Simulation summary

an N dangling bond (backed by three Ga) near the interface of Si3N4 on the polar faces of GaN, 0.9 Å into the GaN from interface 2, the N face, (000-1), of GaN against Si3N4, total charge 0, reaction: N• + H2 → N-H + H by r2SCAN meta-GGA (remark: one path at one site in one model; the released atom ends up bonded, not free; the start is hardly a minimum; only H's modes are counted; not checked against measurements) -> ZPE correction to the forward barrier (H) -0.041 eV, ΔE_ZPE‡ (forward, D) -0.029 eV, zero-point vibrational energy correction to the reverse activation barrier, ordinary hydrogen (¹H) -0.140 eV, zero-point energy correction to the reverse barrier for deuterium -0.099 eV, zero-point energy contribution to ΔE of reaction, with hydrogen 0.099 eV, ΔE_ZPE (reaction, D) 0.070 eV
Si dangling bond with two Ge back bonds and one O back bond near the interface between a HfO₂/SiO₂ stack and Si₀.₇₅Ge₀.₂₅(001) strained to the Si lattice constant, 0.4 Å into the Si0.75Ge0.25 from interface 4, the lower (001) face of Si0.75Ge0.25 against SiO2, total charge -1, reaction: Si-H + H in a bond of the channel → bare Si + H2 by r2SCAN meta-GGA (remark: one path at one site in one model; the bonds that change differ from those named; an end point may not be fully relaxed; the products have a lower arrangement; only H's modes are counted; the same calculation in HSE06 missed its lab check) -> ZPE correction to the forward barrier (H) -0.126 eV, ΔE_ZPE‡ (forward, D) -0.089 eV, zero-point vibrational energy correction to the reverse activation barrier, ordinary hydrogen (¹H) -0.055 eV, zero-point energy correction to the reverse barrier for deuterium -0.039 eV, zero-point energy contribution to ΔE of reaction, with hydrogen -0.071 eV, ΔE_ZPE (reaction, D) -0.050 eV
normal Si-Si bond near the interface between SiO₂ and Si₀.₅Ge₀.₅(001) strained to the Si lattice constant, 1.6 Å into the Si0.5Ge0.5 from interface 1, total charge 0, reaction: Si-Si + HF → Si-F + H-Si by r2SCAN meta-GGA (remark: one path at one site in one model; the products have a lower arrangement; only H's modes are counted; not checked against measurements) -> ZPE correction to the forward barrier (H) -0.142 eV, ΔE_ZPE‡ (forward, D) -0.100 eV, zero-point vibrational energy correction to the reverse activation barrier, ordinary hydrogen (¹H) -0.098 eV, zero-point energy correction to the reverse barrier for deuterium -0.070 eV, zero-point energy contribution to ΔE of reaction, with hydrogen -0.043 eV, ΔE_ZPE (reaction, D) -0.031 eV
host O atom near the interface of a-HfO₂ on a-InGaZnO₄, 0.7 Å into the amorphous InGaZnO4 from interface 1, total charge +1, reaction: O-H → H on another O, sought towards the channel's middle by r2SCAN meta-GGA (remark: one path at one site in one model; only H's modes are counted; not checked against measurements) -> ZPE correction to the forward barrier (H) -0.119 eV, ΔE_ZPE‡ (forward, D) -0.084 eV, zero-point vibrational energy correction to the reverse activation barrier, ordinary hydrogen (¹H) -0.143 eV, zero-point energy correction to the reverse barrier for deuterium -0.101 eV, zero-point energy contribution to ΔE of reaction, with hydrogen 0.024 eV, ΔE_ZPE (reaction, D) 0.017 eV
an N dangling bond (backed by two Si) near the interface of Si3N4 on the polar faces of Al0.25Ga0.75N, 2.7 Å into the amorphous Si3N4 from interface 1, the metal face, (0001), of Al0.25Ga0.75N against Si3N4, total charge 0, reaction: N-H → bare N + H on a nearby anion by r2SCAN meta-GGA (remark: one path at one site in one model; only H's modes are counted; not checked against measurements) -> ZPE correction to the forward barrier (H) -0.139 eV, ΔE_ZPE‡ (forward, D) -0.098 eV, zero-point vibrational energy correction to the reverse activation barrier, ordinary hydrogen (¹H) -0.134 eV, zero-point energy correction to the reverse barrier for deuterium -0.095 eV, zero-point energy contribution to ΔE of reaction, with hydrogen -0.004 eV, ΔE_ZPE (reaction, D) -0.003 eV
an O vacancy near the interface of amorphous Al2O3 on bixbyite In2O3(001), 4.7 Å into the bixbyite In2O3 from interface 1, total charge +1, reaction: H in the O vacancy → the vacancy + H on a nearby anion by r2SCAN meta-GGA (remark: one path at one site in one model; only H's modes are counted; not checked against measurements) -> ZPE correction to the forward barrier (H) -0.043 eV, ΔE_ZPE‡ (forward, D) -0.031 eV, zero-point vibrational energy correction to the reverse activation barrier, ordinary hydrogen (¹H) -0.191 eV, zero-point energy correction to the reverse barrier for deuterium -0.135 eV, zero-point energy contribution to ΔE of reaction, with hydrogen 0.147 eV, ΔE_ZPE (reaction, D) 0.104 eV
an O vacancy near the interface of amorphous SiO2 on amorphous InGaZnO4 (model 2), 1.8 Å into the amorphous SiO2 from interface 1, total charge 0, reaction: among the atoms of Si-Si + H2S, a step that breaks In-O, In-O, In-O, Zn-O, O-H, Si-S and S-H and forms Ga-O, In-O, In-O, In-O, In-O, In-S, Zn-S, Zn-O, O-H, Si-S and Si-H by r2SCAN meta-GGA (remark: one path at one site in one model; a more direct path may be much lower; may include a change elsewhere in the stack; the start is hardly a minimum; only H's modes are counted, with one too many at the saddle; not checked against measurements) -> ZPE correction to the forward barrier (H) -0.003 eV, ΔE_ZPE‡ (forward, D) -0.002 eV, zero-point vibrational energy correction to the reverse activation barrier, ordinary hydrogen (¹H) -0.067 eV, zero-point energy correction to the reverse barrier for deuterium -0.047 eV, zero-point energy contribution to ΔE of reaction, with hydrogen 0.064 eV, ΔE_ZPE (reaction, D) 0.045 eV
O vacancy near the interface of amorphous HfO₂ on monolayer WSe₂, 2.0 Å into the amorphous HfO2 from interface 1, total charge +1, reaction: H in the O vacancy → the vacancy + H on a nearby anion by r²SCAN+rVV10 (remark: one path at one site in one model; only H's modes are counted; not checked against measurements) -> ZPE correction to the forward barrier (H) -0.035 eV, ΔE_ZPE‡ (forward, D) -0.025 eV, zero-point vibrational energy correction to the reverse activation barrier, ordinary hydrogen (¹H) -0.169 eV, zero-point energy correction to the reverse barrier for deuterium -0.119 eV, zero-point energy contribution to ΔE of reaction, with hydrogen 0.133 eV, ΔE_ZPE (reaction, D) 0.094 eV
an O vacancy near the interface of amorphous Al2O3 on amorphous InGaZn4O7, 0.2 Å into the amorphous Al2O3 from interface 1, total charge +1, reaction: H in the O vacancy → the vacancy + H on a nearby anion by r2SCAN meta-GGA (remark: one path at one site in one model; may include a change elsewhere in the stack; only H's modes are counted; not checked against measurements) -> ZPE correction to the forward barrier (H) -0.056 eV, ΔE_ZPE‡ (forward, D) -0.040 eV, zero-point vibrational energy correction to the reverse activation barrier, ordinary hydrogen (¹H) -0.183 eV, zero-point energy correction to the reverse barrier for deuterium -0.129 eV, zero-point energy contribution to ΔE of reaction, with hydrogen 0.127 eV, ΔE_ZPE (reaction, D) 0.090 eV
O dangling bond (backed by one Si) near the interface of SiO2 on the polar faces of 4H-SiC, 3.3 Å into the amorphous SiO2 from interface 1, the Si face, (0001), of 4H-SiC against SiO2, total charge 0, reaction: O-H + H′2 → O-H′ + HH′ by r2SCAN meta-GGA (remark: one path at one site in one model; only H's modes are counted; the same calculation in HSE06 missed its lab check) -> ZPE correction to the forward barrier (H) 0.073 eV, ΔE_ZPE‡ (forward, D) 0.052 eV, zero-point vibrational energy correction to the reverse activation barrier, ordinary hydrogen (¹H) 0.073 eV, zero-point energy correction to the reverse barrier for deuterium 0.052 eV, zero-point energy contribution to ΔE of reaction, with hydrogen 0.000 eV, ΔE_ZPE (reaction, D) 0.000 eV
regular Al-O bond near the interface of orthorhombic Hf0.5Zr0.5O2(100) on amorphous Al2O3, 1.1 Å into the amorphous Al2O3 from interface 1, total charge 0, reaction: Al-O + H2 → Al-H + H-O by r2SCAN meta-GGA (remark: one path at one site in one model; an end point may not be fully relaxed; only H's modes are counted; not checked against measurements) -> ZPE correction to the forward barrier (H) 0.017 eV, ΔE_ZPE‡ (forward, D) 0.012 eV, zero-point vibrational energy correction to the reverse activation barrier, ordinary hydrogen (¹H) -0.024 eV, zero-point energy correction to the reverse barrier for deuterium -0.017 eV, zero-point energy contribution to ΔE of reaction, with hydrogen 0.041 eV, ΔE_ZPE (reaction, D) 0.029 eV
Si_2O≡Si dangling bond near the Si(001)/Al₂O₃ interface, 0.6 Å into the Si from interface 2, the lower (001) face of Si against Al2O3, total charge +1, reaction: Si-H + H on an anion → bare Si + H2 by r2SCAN meta-GGA (remark: one path at one site in one model; the reactants have a lower arrangement; only H's modes are counted; the same calculation in HSE06 missed its lab check) -> ZPE correction to the forward barrier (H) -0.112 eV, ΔE_ZPE‡ (forward, D) -0.079 eV, zero-point vibrational energy correction to the reverse activation barrier, ordinary hydrogen (¹H) 0.054 eV, zero-point energy correction to the reverse barrier for deuterium 0.038 eV, zero-point energy contribution to ΔE of reaction, with hydrogen -0.166 eV, ΔE_ZPE (reaction, D) -0.117 eV
SiO2 on Si0.75Ge0.25(110) strained to Si, Si dangling bond (backed by three Si, a centre of the Pb family) near the interface, 0.7 Å into the Si0.75Ge0.25 from interface 2, total charge +1, reaction: Si-H → bare Si + H in a nearby bond by r2SCAN meta-GGA (remark: one path at one site in one model; an end point may not be fully relaxed; only H's modes are counted; the same calculation in HSE06 missed its lab check) -> ZPE correction to the forward barrier (H) -0.068 eV, ΔE_ZPE‡ (forward, D) -0.048 eV, zero-point vibrational energy correction to the reverse activation barrier, ordinary hydrogen (¹H) -0.070 eV, zero-point energy correction to the reverse barrier for deuterium -0.049 eV, zero-point energy contribution to ΔE of reaction, with hydrogen 0.001 eV, ΔE_ZPE (reaction, D) 0.001 eV
near-interface Si dangling bond with three C back-bonds at Al₂O₃/4H-SiC(0001), 0.8 Å into the 4H-SiC from interface 1, the Si face, (0001), of 4H-SiC against Al2O3, total charge 0, reaction: Si-H → bare Si + H in a nearby bond by r2SCAN meta-GGA (remark: one path at one site in one model; the bonds that change differ from those named; only H's modes are counted, with one too many at the saddle; the same calculation in HSE06 missed its lab check) -> ZPE correction to the forward barrier (H) 0.048 eV, ΔE_ZPE‡ (forward, D) 0.034 eV, zero-point vibrational energy correction to the reverse activation barrier, ordinary hydrogen (¹H) 0.001 eV, zero-point energy correction to the reverse barrier for deuterium 0.001 eV, zero-point energy contribution to ΔE of reaction, with hydrogen 0.046 eV, ΔE_ZPE (reaction, D) 0.033 eV
Si_2O≡Si dangling bond near the Si(001)/HfSiO₄ interface, 0.6 Å into the Si from interface 2, the lower (001) face of Si against HfSiO4, total charge 0, reaction: Si-H → bare Si + H in a nearby bond by r2SCAN meta-GGA (remark: one path at one site in one model; the products have a lower arrangement; only H's modes are counted; the same calculation in HSE06 missed its lab check) -> ZPE correction to the forward barrier (H) -0.059 eV, ΔE_ZPE‡ (forward, D) -0.042 eV, zero-point vibrational energy correction to the reverse activation barrier, ordinary hydrogen (¹H) -0.050 eV, zero-point energy correction to the reverse barrier for deuterium -0.035 eV, zero-point energy contribution to ΔE of reaction, with hydrogen -0.009 eV, ΔE_ZPE (reaction, D) -0.006 eV
near-interface oxygen vacancy in a-Y₂O₃/a-SiO₂, 1.3 Å into the amorphous Y2O3 from interface 1, total charge +1, reaction: H in the O vacancy → the vacancy + H on a nearby anion by r2SCAN meta-GGA (remark: one path at one site in one model; only H's modes are counted, with one too many at the saddle; not checked against measurements) -> ZPE correction to the forward barrier (H) 0.024 eV, ΔE_ZPE‡ (forward, D) 0.017 eV, zero-point vibrational energy correction to the reverse activation barrier, ordinary hydrogen (¹H) -0.092 eV, zero-point energy correction to the reverse barrier for deuterium -0.065 eV, zero-point energy contribution to ΔE of reaction, with hydrogen 0.116 eV, ΔE_ZPE (reaction, D) 0.082 eV